Computed values

Within DFT-r2SCAN, the (100) surface of PtAu3 (I4/mmm) (6.2 Å film) is found to have a surface energy of 1.34 J/m². Within TM, the (010) surface plane of Ag2SbSeTe2 (Cmc2_1) (10.8 Å slab) (remark: doubtful: it includes the strain energy of another functional's geometry) is found to have a surface energy of 0.07 J/m². Within DFT-HSE06, the (001) surface plane of InPt3Rh (Cmcm) (7.9 Å slab) (remark: doubtful: it includes the strain energy of another functional's geometry) is found to have a surface energy of 1.82 J/m². The (10-10) surface plane of Au2Nb (P6/mmm) (8.0 Å slab) was studied in HSEsol+SOC (remark: doubtful: it includes the strain energy of another functional's geometry), where its surface energy equals 2.47 J/m². The (101) surface plane of GaRhSr (P4/nmm) (15.0 Å slab) was studied in PET-OMAD-S (machine-learned potential), where its surface energy equals 0.85 J/m². The (010) surface plane of SScSe (P-1) (9.6 Å slab) was studied in r2SCAN+SOC (remark: doubtful: it includes the strain energy of another functional's geometry), where its surface energy equals 0.29 J/m². Within DFT-r2SCAN, the (100) surface plane of CaMgP4Si2 (I-4) (9.5 Å slab) (remark: doubtful: it includes the strain energy of another functional's geometry) is found to have a surface energy of 0.89 J/m². The (100) surface plane of CoCuLaP2 (I-4m2) (5.9 Å slab) was studied in HSEsol (remark: doubtful: it includes the strain energy of another functional's geometry), where its surface energy equals 1.27 J/m². The (0001) surface plane of Ca4PdPt2 (R-3m) (7.9 Å slab) was studied in DFT-r2SCAN, where its surface energy equals 0.59 J/m². The (110) surface plane of Ag5BiMg4 (P4/mmm) (9.5 Å slab) was studied in DFT-r2SCAN, where its surface energy equals 0.73 J/m². Within DFT-PBEsol, the (100) surface plane of Fe4P2Sc (P4_2/mnm) (10.2 Å slab) is found to have a surface energy of 2.79 J/m². Within MACE-MPA-0 (machine-learned potential), the (100) surface plane of HfMg2O4 (C2/m) (15.8 Å slab) is found to have a surface energy of 0.71 J/m². The (001) surface of BaAu2SiSe4 (I222) (12.4 Å film) was studied in PBEsol+D3(BJ) (remark: doubtful: it includes the strain energy of another functional's geometry), where its surface energy equals 0.56 J/m². Within DFT-PBEsol, the (100) surface plane of Al3As4Ga2P (Imm2) (8.0 Å slab) is found to have a surface energy of 0.78 J/m². Within SevenNet-0 (machine-learned potential), the (11-20) surface plane of ζ-C3V4 (7.2 Å slab) is found to have a surface energy of 2.98 J/m². The (010) surface plane of copper(III) oxide (Cu2O3) (Fdd2) (11.9 Å slab) was studied in r2SCAN+D3(BJ), where its surface energy equals 1.63 J/m². Within DFT-r2SCAN, the (11-20) surface plane of C2SSbZr4 (P-6m2) (5.1 Å slab) is found to have a surface energy of 1.98 J/m². The (010) surface plane of Mo3Nb2Ti (Amm2) (9.1 Å slab) was studied in DFT-PBEsol, where its surface energy equals 2.61 J/m². The (100) surface plane of Ge2Hf3Ni (Pnma) (15.9 Å slab) was studied in DFT-r2SCAN, where its surface energy equals 1.91 J/m². The (110) surface plane of Cu4Ni4Pd (I4/mmm) (10.7 Å slab) was studied in r2SCAN+rVV10, where its surface energy equals 2.64 J/m². Within MS-B86bl, the (11-20) surface plane of Al2C2Ti3W (P3m1) (7.5 Å slab) (remark: doubtful: it includes the strain energy of another functional's geometry) is found to have a surface energy of 2.63 J/m². The (100) surface plane of AlInMg (P4/nmm) (6.2 Å slab) was studied in DFT-PBEsol, where its surface energy equals 0.65 J/m². Within DFT-r2SCAN, the (100) surface plane of BaCa2OSb2Sr (I4mm) (12.0 Å slab) is found to have a surface energy of 0.97 J/m². Within DFT-HSE06, the (110) surface plane of Ni8Sb (I4/mmm) (10.6 Å slab) (remark: doubtful: it includes the strain energy of another functional's geometry) is found to have a surface energy of 1.80 J/m².